First-principles data

Task: estimate the GGA-PBEsol result for wurtzite AlN with Ca on 8.33% of the cation sites and Si on 8.33% of the cation sites ((0001) film at -1% biaxial strain, one quasi-random Al40Ca4Si4N48 cell, single domain) (remark: not checked against measurements).
Answer: e33 1.39 C m⁻², e31 -0.61 C m⁻², e15 -0.47 C m⁻² and effective thin-film piezoelectric coefficient e31,f -1.07 C m⁻²

Q: What does LDA give for polar orthorhombic (Pca21) ZrO2 with Sn on 6.25% of the cation sites (stress-free, one quasi-random Zr30Sn2O64 cell, single domain, axis 1 the long one and 3 along the polarization as counted from fluorite) (remark: not checked against measurements)?
A: The e33 is -1.97 C m⁻², the e31 is -1.62 C m⁻², the e32 is -1.83 C m⁻², the e15 is -0.24 C m⁻² and the e24 is 0.69 C m⁻².

Task: estimate the LDA result for polar orthorhombic Hf0.25Zr0.75O2 (space group 29) with cation-site Ba at 6.25% and compensating O vacancies on 3.12% of the O sublattice (stress-free, one quasi-random Zr23Hf7Ba2O62 cell, single domain, axis 1 the long one and 3 along the polarization as counted from fluorite) (remark: not checked against measurements).
Answer: e33 -1.86 C m⁻², e31 -1.16 C m⁻², e32 -2.01 C m⁻², e15 -0.21 C m⁻² and e24 0.54 C m⁻²

Task: estimate the r2SCAN+rVV10 result for wurtzite AlN with 16.7% Ca and 16.7% Zr on the cation sublattice ((0001) film at -3% biaxial strain, one quasi-random Al32Ca8Zr8N48 cell, single domain) (remark: not checked against measurements).
Answer: e33 1.10 C m⁻², e31 -0.91 C m⁻², e15 -0.62 C m⁻² and effective thin-film piezoelectric coefficient e31,f -1.40 C m⁻²